Formula & Symmetry & Case & Functional & Average outward movement of the atoms coordinating the defect site [Å] & Greatest distance moved by any host atom [Å] \\
\hline
hexagonal Sr$_{6}$PtBi$_{2}$ & P$\bar{6}$2m, hexagonal & neutral missing strontium atom (11-fold site), supercell of 27 atoms & DFT-r2SCAN & -0.108 & 1.058 \\
trigonal ZrPt$_{2}$Se$_{4}$Te$_{2}$ & P3m1, trigonal & neutral selenium-on-tellurium antisite defect (next to 3 Pt), supercell of 36 atoms & r²SCAN+D3(BJ) & -0.034 & 0.105 \\
monoclinic Ti$_{3}$Pt$_{4}$Si$_{4}$ & C2/m, monoclinic & neutral missing platinum atom, supercell of 33 atoms & DFT-r2SCAN & -0.143 & 0.236 \\
tetragonal Sr$_{2}$Zn$_{5}$Sn$_{3}$ & P4mm, tetragonal & neutral missing strontium atom (next to 4 Sn and 12 Zn), supercell of 30 atoms & DFT-r2SCAN & -0.018 & 0.164 \\
rhombohedral Ga$_{7}$AlP$_{8}$ & R3m, rhombohedral & neutral missing phosphorus atom (site 1 of 8), supercell of 48 atoms & DFT-r2SCAN & -0.196 & 0.308 \\
hexagonal V$_{2}$Ru$_{3}$Ir$_{3}$ & P$\bar{6}$m2, hexagonal & neutral iridium-on-vanadium antisite defect (site 2 of 2), supercell of 24 atoms & DFT-r2SCAN & 0.008 & 0.080 \\
rhombohedral Pt$_{2}$Cu$_{4}$Al$_{9}$ & R3, rhombohedral & neutral missing aluminum atom (site 4 of 5), supercell of 30 atoms & DFT-r2SCAN & -0.040 & 0.138 \\
orthorhombic BaLaCuS$_{2}$Se & Cmcm, orthorhombic & neutral missing barium atom, supercell of 36 atoms & DFT-r2SCAN & 0.089 & 0.115 \\
trigonal In$_{4}$Ga$_{2}$Te$_{3}$Se$_{3}$ & P3m1, trigonal & neutral gallium-on-selenium antisite defect (site 2 of 3), supercell of 36 atoms & r²SCAN+D3(BJ) & 0.089 & 0.160 \\
Na2ScCrO4 & P2/m & neutral O vacancy (6-fold site), 32-atom cell & DFT-HSE06 & 0.031 & 0.145 \\
TiPtAl & P63/mmc & neutral Al-on-Ti antisite, 36-atom cell & DFT-r2SCAN & 0.003 & 0.103 \\
monoclinic AgPd$_{2}$AuO$_{4}$ & P2/m, monoclinic & neutral missing palladium atom (4-fold site), supercell of 24 atoms & DFT-r2SCAN & 0.167 & 0.722 \\